Relaxed structures from a DFT study of NH3 adsorbed on Ru(0001) precovered with 3.1 Me-amd per nm²

They can include metastable forms and reference structures, such as a clean host or a free molecule. Learned potentials proposed many of the starting structures, and made any amorphous part.

A slab (C20H48N11Ru100), relaxed in rev-vdW-DF2 with the first 50 atoms held:
179
Lattice="13.5531 0 0 -6.7765 11.7373 0 0 0 25" pbc="T T F"
Ru 0 1.565 6
Ru 2.711 1.565 6
Ru 5.421 1.565 6
Ru 8.132 1.565 6
Ru 10.842 1.565 6
Ru -1.355 3.912 6
Ru 1.355 3.912 6
Ru 4.066 3.912 6
Ru 6.777 3.912 6
Ru 9.487 3.912 6
Ru -2.711 6.26 6
Ru 0 6.26 6
Ru 2.711 6.26 6
Ru 5.421 6.26 6
Ru 8.132 6.26 6
Ru -4.066 8.607 6
Ru -1.355 8.607 6
Ru 1.355 8.607 6
Ru 4.066 8.607 6
Ru 6.776 8.607 6
Ru -5.421 10.955 6
Ru -2.711 10.955 6
Ru 0 10.955 6
Ru 2.711 10.955 6
Ru 5.421 10.955 6
Ru 1.355 0.782 8.138
Ru 4.066 0.782 8.138
Ru 6.777 0.782 8.138
Ru 9.487 0.782 8.138
Ru 12.198 0.782 8.138
Ru 0 3.13 8.138
Ru 2.711 3.13 8.138
Ru 5.421 3.13 8.138
Ru 8.132 3.13 8.138
Ru 10.843 3.13 8.138
Ru -1.355 5.477 8.138
Ru 1.355 5.477 8.138
Ru 4.066 5.477 8.138
Ru 6.777 5.477 8.138
Ru 9.487 5.477 8.138
Ru -2.711 7.825 8.138
Ru 0 7.825 8.138
Ru 2.711 7.825 8.138
Ru 5.421 7.825 8.138
Ru 8.132 7.825 8.138
Ru -4.066 10.172 8.138
Ru -1.355 10.172 8.138
Ru 1.355 10.172 8.138
Ru 4.066 10.172 8.138
Ru 6.777 10.172 8.138
Ru -0.009 1.577 10.293
Ru 2.714 1.558 10.284
Ru 5.412 1.564 10.284
Ru 8.139 1.56 10.276
Ru 10.839 1.567 10.293
Ru -1.354 3.913 10.295
Ru 1.344 3.903 10.28
Ru 4.067 3.913 10.265
Ru 6.773 3.914 10.275
Ru 9.481 3.915 10.25
Ru -2.71 6.257 10.263
Ru -0.001 6.254 10.26
Ru 2.724 6.267 10.286
Ru 5.42 6.256 10.303
Ru 8.123 6.256 10.274
Ru -4.062 8.618 10.274
Ru -1.354 8.611 10.258
Ru 1.365 8.608 10.274
Ru 4.069 8.598 10.293
Ru 6.77 8.605 10.268
Ru -5.415 10.957 10.272
Ru -2.714 10.961 10.278
Ru -0.002 10.958 10.257
Ru 2.714 10.958 10.27
Ru 5.417 10.961 10.265
Ru 1.36 0.802 12.313
Ru 6.791 0.786 12.312
Ru 2.725 3.109 12.305
Ru 5.428 3.112 12.319
Ru 8.108 3.117 12.31
Ru 1.36 5.466 12.292
Ru 9.479 5.503 12.293
Ru -2.706 7.823 12.305
Ru -0.013 7.847 12.296
Ru 8.176 7.824 12.3
Ru -1.313 10.146 12.313
Ru 4.064 10.144 12.307
Ru 1.326 10.169 12.31
Ru 6.78 10.156 12.296
Ru 9.496 0.741 12.423
Ru 12.184 0.749 12.371
Ru 4.076 0.758 12.44
Ru 0.029 3.175 12.432
Ru 10.796 3.153 12.356
Ru -1.356 5.517 12.392
Ru 4.021 5.462 12.388
Ru 6.805 5.479 12.402
Ru 2.69 7.814 12.39
Ru 5.472 7.825 12.413
Ru -4.061 10.172 12.398
N 4.175 0.375 14.528
N 9.761 0.466 14.537
N 12.081 0.464 14.46
N 10.68 3.189 14.513
N 0.164 3.688 14.539
N 3.676 5.501 14.457
N -1.189 5.585 14.49
N 6.922 5.734 14.486
N 2.467 7.491 14.453
N 5.732 7.735 14.509
N -3.955 10.216 14.488
H 6.734 10.65 14.535
H 0.621 0.549 14.586
H 7.785 3.84 14.636
H 5.072 3.968 14.643
H -2.085 7.476 14.571
H 8.643 8.352 14.568
H 1.662 9.411 14.627
H 7.693 0.255 14.694
H 5.718 1.776 14.695
H 1.774 2.36 14.739
H 4.498 9.412 14.67
H 9.844 2.691 14.82
H 11.52 2.703 14.848
H 10.677 4.158 14.832
C 6.556 11.673 14.952
C 2.954 6.421 15.101
C 6.432 6.791 15.147
C 10.939 0.335 15.158
C 4.273 4.43 15.241
C -0.513 4.659 15.176
C -1.891 6.617 15.241
C 1.747 8.493 15.232
C -3.284 11.153 15.167
C 7.643 4.738 15.266
C 5.108 8.766 15.324
C -4.565 9.141 15.261
C 8.552 0.444 15.356
C 5.073 1.178 15.356
C 1.056 2.894 15.384
H 3.548 3.638 15.481
H 0.714 8.18 15.479
H 8.645 5.092 15.58
H -2.879 6.279 15.621
H 5.843 9.405 15.84
H -5.443 9.473 15.845
H 8.365 1.414 15.865
H 5.726 0.545 15.984
H 4.531 1.875 16.021
H 0.517 2.139 15.984
H -3.848 8.667 15.957
H 1.63 3.523 16.082
H -1.303 7.002 16.095
H 4.438 8.347 16.093
H 1.785 11.39 16.126
H 6.641 11.596 16.052
H 7.09 4.422 16.171
H 4.726 4.788 16.183
H 2.272 8.763 16.169
C 2.699 6.264 16.587
C 6.713 6.905 16.634
C 10.96 0.133 16.66
C -0.612 4.655 16.693
C -3.277 11.11 16.682
H 7.776 6.705 16.837
H 2.639 5.208 16.872
H 1.765 6.753 16.885
H 3.842 10.859 16.938
H -1.632 4.915 17.007
H 6.477 7.897 17.029
H 11.958 0.281 17.083
H 3.617 0.373 17.112
H 10.282 0.847 17.149
H -0.374 3.672 17.114
H -2.443 10.489 17.057
H -4.207 10.68 17.073
H 0.063 5.389 17.161
H 6.135 6.167 17.214
H 3.51 6.716 17.185

A slab (C20H48N11Ru100), relaxed in rev-vdW-DF2 with the first 50 atoms held:
179
Lattice="13.5531 0 0 -6.7765 11.7373 0 0 0 25" pbc="T T F"
Ru 0 1.565 6
Ru 2.711 1.565 6
Ru 5.421 1.565 6
Ru 8.132 1.565 6
Ru 10.842 1.565 6
Ru -1.355 3.912 6
Ru 1.355 3.912 6
Ru 4.066 3.912 6
Ru 6.777 3.912 6
Ru 9.487 3.912 6
Ru -2.711 6.26 6
Ru 0 6.26 6
Ru 2.711 6.26 6
Ru 5.421 6.26 6
Ru 8.132 6.26 6
Ru -4.066 8.607 6
Ru -1.355 8.607 6
Ru 1.355 8.607 6
Ru 4.066 8.607 6
Ru 6.776 8.607 6
Ru -5.421 10.955 6
Ru -2.711 10.955 6
Ru 0 10.955 6
Ru 2.711 10.955 6
Ru 5.421 10.955 6
Ru 1.355 0.782 8.138
Ru 4.066 0.782 8.138
Ru 6.777 0.782 8.138
Ru 9.487 0.782 8.138
Ru 12.198 0.782 8.138
Ru 0 3.13 8.138
Ru 2.711 3.13 8.138
Ru 5.421 3.13 8.138
Ru 8.132 3.13 8.138
Ru 10.843 3.13 8.138
Ru -1.355 5.477 8.138
Ru 1.355 5.477 8.138
Ru 4.066 5.477 8.138
Ru 6.777 5.477 8.138
Ru 9.487 5.477 8.138
Ru -2.711 7.825 8.138
Ru 0 7.825 8.138
Ru 2.711 7.825 8.138
Ru 5.421 7.825 8.138
Ru 8.132 7.825 8.138
Ru -4.066 10.172 8.138
Ru -1.355 10.172 8.138
Ru 1.355 10.172 8.138
Ru 4.066 10.172 8.138
Ru 6.777 10.172 8.138
Ru 0 1.577 10.271
Ru 2.699 1.577 10.261
Ru 5.437 1.567 10.268
Ru 8.121 1.563 10.257
Ru 10.85 1.562 10.261
Ru -1.352 3.909 10.298
Ru 1.357 3.909 10.297
Ru 4.066 3.913 10.277
Ru 6.761 3.912 10.272
Ru 9.496 3.918 10.272
Ru -2.718 6.247 10.29
Ru -0.001 6.253 10.278
Ru 2.714 6.271 10.289
Ru 5.427 6.261 10.278
Ru 8.134 6.26 10.278
Ru -4.062 8.608 10.254
Ru -1.358 8.596 10.259
Ru 1.361 8.616 10.29
Ru 4.066 8.609 10.283
Ru 6.769 8.606 10.255
Ru -2.716 10.948 10.26
Ru 2.713 10.935 10.273
Ru -5.418 10.955 10.261
Ru -0.006 10.954 10.274
Ru 5.419 10.961 10.271
Ru 4.043 0.745 12.279
Ru 1.348 0.754 12.316
Ru 9.518 0.782 12.275
Ru 12.223 0.765 12.308
Ru 8.114 3.079 12.279
Ru 1.377 5.495 12.314
Ru -2.711 7.822 12.302
Ru -0.021 7.82 12.304
Ru 5.445 7.831 12.307
Ru -4.093 10.187 12.298
Ru 6.796 10.199 12.299
Ru 6.803 0.745 12.375
Ru 0.023 3.144 12.417
Ru 2.767 3.132 12.374
Ru 5.386 3.11 12.365
Ru 10.82 3.089 12.363
Ru -1.328 5.482 12.41
Ru 4.096 5.479 12.391
Ru 6.833 5.487 12.363
Ru 9.434 5.482 12.368
Ru 8.125 7.848 12.402
Ru 2.703 7.873 12.414
Ru -1.384 10.147 12.386
Ru 1.286 10.203 12.361
Ru 4.093 10.168 12.407
N 4.096 3.009 14.238
H 3.79 0.892 14.307
H 8.008 3.286 14.335
N 8.088 5.415 14.264
N 0.646 11.442 14.265
H 9.39 0.471 14.357
N 10.798 2.92 14.538
N 0.106 3.446 14.523
N 4.328 5.305 14.475
N -1.172 5.389 14.519
H 1.029 6.833 14.535
N 8.062 7.722 14.501
N 2.531 8.28 14.491
N 4.106 9.988 14.513
N -1.341 10.281 14.475
H 4.891 7.313 14.625
H -3.068 9.142 14.648
H 1.067 1.596 14.702
H -2.667 6.825 14.696
H 7.87 9.793 14.704
H 5.733 11.292 14.665
H 11.651 2.411 14.785
H 9.98 2.446 14.916
H 10.876 3.877 14.899
C 8.497 0.349 15.014
C 4.151 1.731 14.953
C 4.283 4.114 15.034
C 7.962 4.168 15.016
C 8.102 6.536 15.067
C -0.362 10.941 15.052
C -0.384 4.516 15.165
C 1.57 7.486 15.242
C 3.266 9.174 15.165
H 5.176 1.491 15.277
C 0.802 2.456 15.337
C -1.821 6.442 15.29
C 4.778 6.433 15.279
C 7.878 8.898 15.347
C -2.455 9.802 15.279
C 4.94 10.879 15.31
H 8.201 1.344 15.396
H 6.98 4.088 15.514
H -1.151 7.295 15.494
H -3.103 10.636 15.61
H 11.144 0 15.721
H 5.759 6.231 15.733
H 3.47 1.692 15.823
H 1.736 2.851 15.771
H 8.753 4.033 15.777
H 0.815 8.116 15.752
H 6.914 8.847 15.882
H 2.07 11.474 15.859
H 2.045 6.829 15.997
H 4.067 6.687 16.081
H -4.868 9.024 16.089
H 0.17 2.08 16.17
H -2.128 9.23 16.166
H 5.426 10.37 16.161
H -2.221 6.075 16.256
C 4.446 3.927 16.526
C -0.339 11.167 16.547
C -0.068 4.709 16.634
C 8.206 6.369 16.567
C 3.204 9.239 16.68
H 6.806 0.434 16.796
H 5.253 3.214 16.758
H 0.981 4.453 16.836
H 9.17 5.902 16.828
H 3.525 3.508 16.963
H 4.66 4.869 17.039
H -0.227 5.744 16.953
H 7.42 5.714 16.971
H 3.273 10.27 17.049
H 0.328 10.445 17.049
H -1.337 11.059 16.984
H 8.147 7.326 17.091
H 4.054 8.69 17.122
H 2.287 8.794 17.078
H -0.686 4.056 17.276

A slab (C20H48N11Ru100), relaxed in rev-vdW-DF2 with the first 50 atoms held:
179
Lattice="13.5531 0 0 -6.7765 11.7373 0 0 0 25" pbc="T T F"
Ru 0 1.565 6
Ru 2.711 1.565 6
Ru 5.421 1.565 6
Ru 8.132 1.565 6
Ru 10.842 1.565 6
Ru -1.355 3.912 6
Ru 1.355 3.912 6
Ru 4.066 3.912 6
Ru 6.777 3.912 6
Ru 9.487 3.912 6
Ru -2.711 6.26 6
Ru 0 6.26 6
Ru 2.711 6.26 6
Ru 5.421 6.26 6
Ru 8.132 6.26 6
Ru -4.066 8.607 6
Ru -1.355 8.607 6
Ru 1.355 8.607 6
Ru 4.066 8.607 6
Ru 6.776 8.607 6
Ru -5.421 10.955 6
Ru -2.711 10.955 6
Ru 0 10.955 6
Ru 2.711 10.955 6
Ru 5.421 10.955 6
Ru 1.355 0.782 8.138
Ru 4.066 0.782 8.138
Ru 6.777 0.782 8.138
Ru 9.487 0.782 8.138
Ru 12.198 0.782 8.138
Ru 0 3.13 8.138
Ru 2.711 3.13 8.138
Ru 5.421 3.13 8.138
Ru 8.132 3.13 8.138
Ru 10.843 3.13 8.138
Ru -1.355 5.477 8.138
Ru 1.355 5.477 8.138
Ru 4.066 5.477 8.138
Ru 6.777 5.477 8.138
Ru 9.487 5.477 8.138
Ru -2.711 7.825 8.138
Ru 0 7.825 8.138
Ru 2.711 7.825 8.138
Ru 5.421 7.825 8.138
Ru 8.132 7.825 8.138
Ru -4.066 10.172 8.138
Ru -1.355 10.172 8.138
Ru 1.355 10.172 8.138
Ru 4.066 10.172 8.138
Ru 6.777 10.172 8.138
Ru -0.011 1.577 10.28
Ru 2.707 1.566 10.255
Ru 5.425 1.557 10.281
Ru 8.129 1.559 10.286
Ru 10.838 1.561 10.277
Ru -1.354 3.913 10.298
Ru 1.34 3.916 10.265
Ru 4.066 3.92 10.263
Ru 6.777 3.916 10.263
Ru 9.48 3.914 10.26
Ru -2.707 6.256 10.274
Ru -0.005 6.259 10.275
Ru 2.721 6.271 10.288
Ru 5.418 6.262 10.292
Ru 8.127 6.264 10.272
Ru -4.063 8.619 10.28
Ru -1.352 8.613 10.263
Ru 1.362 8.608 10.283
Ru 4.065 8.601 10.296
Ru 6.773 8.607 10.261
Ru -5.422 10.952 10.274
Ru -2.715 10.958 10.266
Ru 0.001 10.962 10.281
Ru 2.707 10.953 10.287
Ru 5.416 10.959 10.265
Ru 12.22 0.748 12.318
Ru 1.341 0.797 12.308
Ru 4.044 0.829 12.311
Ru 2.713 3.097 12.29
Ru 5.406 3.124 12.298
Ru 10.806 3.132 12.349
Ru 8.116 3.157 12.303
Ru 1.354 5.488 12.299
Ru 9.476 5.514 12.302
Ru -2.711 7.796 12.31
Ru 0.006 7.813 12.306
Ru 8.179 7.849 12.312
Ru 1.374 10.141 12.315
Ru 4.071 10.18 12.319
Ru 6.769 10.2 12.306
Ru 9.478 0.75 12.417
Ru 6.797 0.798 12.416
Ru 0.022 3.151 12.425
Ru 4.035 5.448 12.366
Ru -1.344 5.489 12.415
Ru 6.81 5.487 12.389
Ru 5.488 7.834 12.391
Ru -4.073 10.197 12.396
Ru -1.395 10.169 12.377
Ru 2.711 7.807 12.454
N 3.78 5.362 14.425
N -1.643 9.981 14.439
N 9.286 0.609 14.543
N 6.982 0.957 14.529
N 10.628 3.16 14.501
N 0.095 3.439 14.538
H 5.109 3.758 14.502
N -1.111 5.433 14.523
N 6.926 5.702 14.473
N 5.882 7.777 14.458
N -3.911 10.38 14.48
H 4.927 1.354 14.622
H 1.41 1.817 14.633
H -2.112 7.268 14.648
N 2.764 7.45 14.564
H 4.547 9.352 14.645
H 11.343 0.236 14.694
H 7.679 3.763 14.664
H 0.398 10.196 14.665
H -5.862 11.086 14.666
H 9.855 2.537 14.756
H 10.465 4.116 14.818
H 11.513 2.816 14.884
H -0.192 8.546 14.9
H 2.214 9.421 14.921
C 4.305 4.201 15.121
C 3.185 6.317 15.14
C 6.561 6.827 15.104
C -0.424 9.608 15.1
C -2.787 10.044 15.119
C 8.118 0.753 15.2
C -0.468 4.465 15.193
C 5.397 8.929 15.2
C 5.772 1.202 15.314
C 0.802 2.426 15.321
H 3.545 3.412 15.272
C 7.617 4.692 15.259
C -1.792 6.449 15.313
H 6.146 9.731 15.286
C -5.073 10.659 15.305
C 10.457 0.255 15.351
H 8.651 4.997 15.521
C 2.324 8.488 15.486
H 0.109 1.736 15.844
H -2.717 6.063 15.797
H -5.476 9.744 15.775
H 3.589 10.992 15.807
H 5.863 2.108 15.941
H 5.512 0.352 15.965
H 1.36 8.247 15.961
H 1.494 2.861 16.065
H 4.763 4.455 16.094
H -1.154 6.878 16.107
H -4.852 11.39 16.106
H 10.648 0.972 16.172
H 7.089 4.449 16.201
H 5.042 8.666 16.212
H -0.417 9.784 16.191
H 3.046 8.663 16.3
C 6.982 7.014 16.549
C 2.98 6.106 16.628
C -2.847 9.728 16.6
C 8.135 0.678 16.714
C -0.473 4.513 16.709
H 8.049 6.763 16.658
H -3.796 9.234 16.845
H 2.843 5.044 16.86
H 6.845 8.043 16.893
H -2.038 9.06 16.912
H 2.098 6.646 16.991
H 1.841 11.484 17.048
H 7.134 0.714 17.149
H 8.719 1.509 17.144
H -1.497 4.665 17.085
H 0.128 5.357 17.084
H -0.086 3.597 17.161
H 6.426 6.348 17.23
H 3.845 6.467 17.212
H -2.788 10.642 17.217

A slab (C20H48N11Ru100), relaxed in rev-vdW-DF2 with the first 50 atoms held:
179
Lattice="13.5531 0 0 -6.7765 11.7373 0 0 0 25" pbc="T T F"
Ru 0 1.565 6
Ru 2.711 1.565 6
Ru 5.421 1.565 6
Ru 8.132 1.565 6
Ru 10.842 1.565 6
Ru -1.355 3.912 6
Ru 1.355 3.912 6
Ru 4.066 3.912 6
Ru 6.777 3.912 6
Ru 9.487 3.912 6
Ru -2.711 6.26 6
Ru 0 6.26 6
Ru 2.711 6.26 6
Ru 5.421 6.26 6
Ru 8.132 6.26 6
Ru -4.066 8.607 6
Ru -1.355 8.607 6
Ru 1.355 8.607 6
Ru 4.066 8.607 6
Ru 6.776 8.607 6
Ru -5.421 10.955 6
Ru -2.711 10.955 6
Ru 0 10.955 6
Ru 2.711 10.955 6
Ru 5.421 10.955 6
Ru 1.355 0.782 8.138
Ru 4.066 0.782 8.138
Ru 6.777 0.782 8.138
Ru 9.487 0.782 8.138
Ru 12.198 0.782 8.138
Ru 0 3.13 8.138
Ru 2.711 3.13 8.138
Ru 5.421 3.13 8.138
Ru 8.132 3.13 8.138
Ru 10.843 3.13 8.138
Ru -1.355 5.477 8.138
Ru 1.355 5.477 8.138
Ru 4.066 5.477 8.138
Ru 6.777 5.477 8.138
Ru 9.487 5.477 8.138
Ru -2.711 7.825 8.138
Ru 0 7.825 8.138
Ru 2.711 7.825 8.138
Ru 5.421 7.825 8.138
Ru 8.132 7.825 8.138
Ru -4.066 10.172 8.138
Ru -1.355 10.172 8.138
Ru 1.355 10.172 8.138
Ru 4.066 10.172 8.138
Ru 6.777 10.172 8.138
Ru -0.001 1.571 10.271
Ru 2.733 1.567 10.31
Ru 5.413 1.566 10.272
Ru 8.142 1.577 10.26
Ru 10.848 1.575 10.283
Ru -1.359 3.917 10.288
Ru 1.354 3.893 10.273
Ru 4.07 3.909 10.281
Ru 6.783 3.911 10.257
Ru 9.499 3.912 10.284
Ru -2.705 6.257 10.286
Ru -0.009 6.268 10.273
Ru 2.719 6.275 10.271
Ru 5.401 6.266 10.285
Ru 8.123 6.271 10.266
Ru -4.07 8.602 10.256
Ru -1.356 8.606 10.262
Ru 1.352 8.6 10.266
Ru 4.061 8.599 10.273
Ru 6.769 8.613 10.288
Ru 0.004 10.946 10.257
Ru -5.429 10.957 10.28
Ru -2.715 10.958 10.267
Ru 2.703 10.965 10.254
Ru 5.428 10.959 10.268
Ru 6.843 0.789 12.288
Ru 9.474 0.771 12.317
Ru 0.026 3.123 12.311
Ru 8.143 3.117 12.304
Ru 1.331 5.493 12.283
Ru 6.781 5.477 12.289
Ru -2.703 7.833 12.306
Ru -0.017 7.849 12.312
Ru 8.124 7.827 12.298
Ru 1.35 10.194 12.298
Ru 4.02 10.202 12.279
Ru 4.109 0.717 12.374
Ru 12.207 0.736 12.368
Ru 1.372 0.808 12.386
Ru 5.471 3.149 12.399
Ru 10.87 3.129 12.409
Ru 2.753 3.168 12.373
Ru 4.046 5.431 12.359
Ru -1.337 5.483 12.413
Ru 9.436 5.511 12.362
Ru 5.396 7.789 12.419
Ru 2.699 7.867 12.415
Ru -4.066 10.134 12.376
Ru -1.354 10.19 12.36
Ru 6.739 10.215 12.369
N -1.877 11.203 14.239
N 6.045 11.376 14.245
N 3.311 4.282 14.253
H 1.299 4.973 14.275
H 4.424 10.007 14.295
H 6.534 0.807 14.373
N 1.255 0.8 14.487
N 11.119 3.225 14.519
N 5.443 3.397 14.502
N -1.317 5.271 14.53
N 9.328 5.605 14.548
N 5.06 7.431 14.507
N 2.845 8.114 14.506
N -3.841 9.999 14.457
H 6.714 6.186 14.566
H 0.912 8.901 14.604
H 9.869 1.552 14.672
H 7.425 2.767 14.696
H -0.666 7.243 14.697
H 7.846 9.123 14.694
H 3.155 1.605 14.767
H -3.262 5.825 14.828
H 9.061 4.693 14.927
H 8.684 6.325 14.875
C 5.986 0.074 15.002
C 0.194 0.264 15.046
C 2.174 4.87 14.961
C -2.729 10.441 15
C 5.019 10.643 14.982
C 4.364 3.919 15.055
C -1.76 4.176 15.175
C 3.96 7.798 15.175
C 10.467 2.202 15.331
C 6.632 3.203 15.328
C 6.129 6.809 15.269
C 1.775 8.744 15.271
C -4.781 9.255 15.276
C 2.271 1.352 15.366
H 2.401 5.866 15.368
C -0.815 6.37 15.351
H -0.042 11.083 15.357
H -4.392 8.252 15.538
H 4.297 11.292 15.507
H 7.004 4.164 15.728
H 6.82 7.547 15.719
H 2.074 9.738 15.66
H 5.475 9.937 15.698
H 1.787 4.217 15.767
H 0.147 6.15 15.847
H 5.595 0.651 15.861
H 11.187 1.563 15.868
H 1.912 2.266 15.87
H 9.779 2.641 16.085
H 5.763 6.149 16.071
H -1.535 6.668 16.143
H 1.438 8.125 16.125
H 2.568 0.632 16.151
H 6.465 2.523 16.18
H -5.024 9.778 16.219
H -1.286 9.758 16.439
C -2.336 10.084 16.413
C 0.009 0.359 16.544
C 4.247 4.093 16.552
C -1.551 4.072 16.672
C 3.967 7.928 16.687
H 3.803 5.061 16.817
H -2.951 9.272 16.814
H 12.547 0.111 16.866
H 0.242 1.377 16.889
H -1.564 3.032 17.012
H 3.587 3.314 16.97
H -0.592 4.518 16.966
H 3.634 8.936 16.976
H 5.215 4.011 17.055
H 4.96 7.771 17.118
H -2.423 10.946 17.096
H -6.078 11.419 17.077
H -2.341 4.609 17.228
H 3.266 7.224 17.167
